DFT results

isolated system of one neutral carbon atom and one neutral germanium atom, unrestricted formalism, lowest electronic state obtained by scalar-relativistic r²SCAN -> net number of unpaired spins (0.4 Å apart) 0.00, net number of unpaired spins (0.45 Å apart) 0.00, net number of unpaired spins (0.5 Å apart) 0.00, net number of unpaired spins (0.6 Å apart) 0.00, net number of unpaired spins (0.7 Å apart) 0.00, net number of unpaired spins (0.8 Å apart) 0.00
isolated system of one neutral neon atom and one neutral chlorine atom, unrestricted formalism, lowest electronic state obtained by scalar-relativistic r²SCAN (remark: spin-contaminated, so the true ground state's may differ) -> net number of unpaired spins (0.35 Å apart) 1, net number of unpaired spins (0.4 Å apart) 1
isolated system of one neutral neon atom and one neutral rhenium atom, unrestricted formalism, lowest electronic state obtained by scalar-relativistic MP2 (remark: unlike r2SCAN's) -> net number of unpaired spins (1.2 Å apart) 1, net number of unpaired spins (1.6 Å apart) 5
an isolated pair of neutral Cu and Cs atoms, lowest electronic state found, spin-unrestricted by scalar-relativistic r²SCAN -> net number of unpaired spins (1.5 Å apart) 0.00, net number of unpaired spins (1.6 Å apart) 0.00, net number of unpaired spins (1.8 Å apart) 0.00, net number of unpaired spins (2 Å apart) 0.00, net number of unpaired spins (2.2 Å apart) 0.00, net number of unpaired spins (2.4 Å apart) 0.00
isolated system of one neutral boron atom and one neutral magnesium atom, unrestricted formalism, lowest electronic state obtained by scalar-relativistic r²SCAN (remark: spin-contaminated, so the true ground state's may differ) -> net number of unpaired spins (2 Å apart) 1, net number of unpaired spins (2.2 Å apart) 1
isolated system of one neutral copper atom and one neutral rhenium atom, unrestricted formalism, lowest electronic state obtained by scalar-relativistic r²SCAN (remark: spin-contaminated, so the true ground state's may differ) -> net number of unpaired spins (0.6 Å apart) 2
isolated system of one neutral nitrogen atom and one neutral bromine atom, unrestricted formalism, lowest electronic state obtained by scalar-relativistic MP2 (remark: less sure, as one determinant describes the pair poorly; unlike r2SCAN's) -> net number of unpaired spins (0.3 Å apart) 4
isolated system of one neutral iodine atom and one neutral cesium atom, unrestricted formalism, lowest electronic state obtained by scalar-relativistic r²SCAN -> net number of unpaired spins (1.6 Å apart) 2, net number of unpaired spins (1.8 Å apart) 2, net number of unpaired spins (2 Å apart) 0.00, net number of unpaired spins (2.2 Å apart) 0.00, net number of unpaired spins (2.4 Å apart) 0.00, net number of unpaired spins (2.6 Å apart) 0.00
isolated system of one neutral selenium atom and one neutral rhodium atom, unrestricted formalism, lowest electronic state obtained by scalar-relativistic r²SCAN (remark: spin-contaminated, so the true ground state's may differ) -> net number of unpaired spins (0.3 Å apart) 1
isolated system of one neutral lithium atom and one neutral barium atom, unrestricted formalism, lowest electronic state obtained by scalar-relativistic MP2 (remark: less sure, as one determinant describes the pair poorly; unlike r2SCAN's) -> net number of unpaired spins (0.5 Å apart) 1
isolated system of one neutral yttrium atom and one neutral niobium atom, unrestricted formalism, lowest electronic state obtained by scalar-relativistic LDA (remark: unlike r2SCAN's) -> net number of unpaired spins (1.8 Å apart) 2
isolated system of one neutral nickel atom and one neutral lead atom, unrestricted formalism, lowest electronic state obtained by scalar-relativistic r²SCAN -> net number of unpaired spins (0.8 Å apart) 2, net number of unpaired spins (0.9 Å apart) 2, net number of unpaired spins (1 Å apart) 2, net number of unpaired spins (1.1 Å apart) 2, net number of unpaired spins (1.2 Å apart) 2, net number of unpaired spins (1.3 Å apart) 2
an isolated pair of neutral Kr and Rh atoms, lowest electronic state found, spin-unrestricted by scalar-relativistic r²SCAN (remark: spin-contaminated, so the true ground state's may differ) -> net number of unpaired spins (0.35 Å apart) 1
isolated system of one neutral zirconium atom and one neutral antimony atom, unrestricted formalism, lowest electronic state obtained by scalar-relativistic Hartree-Fock (remark: unlike r2SCAN's) -> net number of unpaired spins (0.4 Å apart) 3, net number of unpaired spins (0.45 Å apart) 3, net number of unpaired spins (1.2 Å apart) 3, net number of unpaired spins (2 Å apart) 3, net number of unpaired spins (2.2 Å apart) 3, net number of unpaired spins (2.4 Å apart) 3
isolated system of one neutral titanium atom and one neutral bismuth atom, unrestricted formalism, lowest electronic state obtained by scalar-relativistic ωB97M-V (remark: unlike r2SCAN's) -> net number of unpaired spins (1.2 Å apart) 1, net number of unpaired spins (2 Å apart) 1
isolated system of one neutral molybdenum atom and one neutral antimony atom, unrestricted formalism, lowest electronic state obtained by scalar-relativistic r²SCAN -> net number of unpaired spins (0.35 Å apart) 3, net number of unpaired spins (0.4 Å apart) 1, net number of unpaired spins (0.45 Å apart) 1, net number of unpaired spins (0.5 Å apart) 7, net number of unpaired spins (0.6 Å apart) 1, net number of unpaired spins (0.7 Å apart) 1
an isolated pair of neutral Te and Os atoms, lowest electronic state found, spin-unrestricted by scalar-relativistic PBE0 (remark: unlike r2SCAN's) -> net number of unpaired spins (0.6 Å apart) 2, net number of unpaired spins (2 Å apart) 4
isolated system of one neutral aluminum atom and one neutral rhodium atom, unrestricted formalism, lowest electronic state obtained by scalar-relativistic Hartree-Fock (remark: unlike r2SCAN's) -> net number of unpaired spins (1.1 Å apart) 2, net number of unpaired spins (1.8 Å apart) 2, net number of unpaired spins (2 Å apart) 2
isolated system of one neutral phosphorus atom and one neutral iridium atom, unrestricted formalism, lowest electronic state obtained by scalar-relativistic r²SCAN -> net number of unpaired spins (0.25 Å apart) 2, net number of unpaired spins (0.3 Å apart) 2, net number of unpaired spins (0.35 Å apart) 2, net number of unpaired spins (0.4 Å apart) 2, net number of unpaired spins (0.45 Å apart) 2, net number of unpaired spins (0.5 Å apart) 2
isolated system of one neutral magnesium atom and one neutral titanium atom, unrestricted formalism, lowest electronic state obtained by scalar-relativistic r²SCAN -> net number of unpaired spins (2.2 Å apart) 4, net number of unpaired spins (2.4 Å apart) 4, net number of unpaired spins (2.6 Å apart) 4
isolated system of one neutral argon atom and one neutral zirconium atom, unrestricted formalism, lowest electronic state obtained by scalar-relativistic LDA (remark: unlike r2SCAN's) -> net number of unpaired spins (1 Å apart) 0.00, net number of unpaired spins (1.2 Å apart) 2, net number of unpaired spins (1.3 Å apart) 2, net number of unpaired spins (1.4 Å apart) 2, net number of unpaired spins (1.5 Å apart) 2, net number of unpaired spins (2.2 Å apart) 2
isolated system of one neutral phosphorus atom and one neutral chlorine atom, unrestricted formalism, lowest electronic state obtained by scalar-relativistic r²SCAN -> net number of unpaired spins (0.9 Å apart) 2, net number of unpaired spins (1 Å apart) 2, net number of unpaired spins (1.1 Å apart) 2, net number of unpaired spins (1.2 Å apart) 2, net number of unpaired spins (1.3 Å apart) 2, net number of unpaired spins (1.4 Å apart) 2
isolated system of one neutral titanium atom and one neutral selenium atom, unrestricted formalism, lowest electronic state obtained by scalar-relativistic Hartree-Fock (remark: unlike r2SCAN's) -> net number of unpaired spins (0.9 Å apart) 2, net number of unpaired spins (1 Å apart) 4
isolated system of one neutral aluminum atom and one neutral antimony atom, unrestricted formalism, lowest electronic state obtained by scalar-relativistic r²SCAN -> net number of unpaired spins (0.6 Å apart) 2, net number of unpaired spins (0.7 Å apart) 0.00, net number of unpaired spins (0.8 Å apart) 0.00, net number of unpaired spins (0.9 Å apart) 0.00, net number of unpaired spins (1 Å apart) 0.00, net number of unpaired spins (1.1 Å apart) 0.00